| crystal | theory | remark | result |
|---|---|---|---|
| lone Cu adatom on the Si-alloyed W(110) surface, with Si in 25% of top-layer sites | RPBE | not checked against measurements; the added element's arrangement is assumed | lowest hopping diffusion barrier 0.405 eV; activation energy for adatom exchange with a surface atom 0.487 eV |
| lone Cu adatom on the Ir-alloyed Ru(0001) surface, with Ir in 25% of top-layer sites | RPBE | not checked against measurements; the added element's arrangement is assumed | lowest hopping diffusion barrier 0.137 eV |
| lone Ru ad-atom on Mo(110) | r2SCAN+rVV10 | this method missed its lab check on barriers | lowest hopping diffusion barrier 0.725 eV |
| Ge/TiN(100) (single adatom, bare surface) | r2SCAN+rVV10 | this method missed its lab check on barriers | lowest hopping diffusion barrier 0.879 eV |
| single Cu adatom on Cu(100) with 25% of the surface-layer atoms replaced by Cr | PBEsol | not checked against measurements; the added element's arrangement is assumed | lowest hopping diffusion barrier 0.624 eV; activation energy for adatom exchange with a surface atom 0.861 eV |
| single adsorbed silver atom on bare (0001)-oriented theta-TaN terminated by its tantalum plane | r2SCAN+rVV10 | this method missed its lab check on barriers; the slab's magnetism may be an artefact | lowest hopping diffusion barrier 0.152 eV |
| lone Au ad-atom on Pt(111) | PBEsol | the same calculation in r2SCAN+rVV10 missed its lab check on barriers | lowest hopping diffusion barrier 0.208 eV |
| lone Mo adatom on the Ru-alloyed Co(0001) surface, with Ru in 25% of top-layer sites | r2SCAN+rVV10 | not checked against measurements; the added element's arrangement is assumed | lowest hopping diffusion barrier 0.286 eV |